Q: What does r2SCAN meta-GGA give for tetragonal TiNb2Si2 (P4/mbm, tetragonal)?
A: The ω_p is 2.49 eV, the √⟨v_F²⟩ is 3.94 ×10⁵ m/s, the electrical resistivity times electron MFP is 32.9 ×10⁻¹⁶ Ω m², the lowest free-carrier plasma energy is 2.22 eV, the max. plasma freq. is 2.95 eV and the ρλ along the most favorable axis is 24.1 ×10⁻¹⁶ Ω m².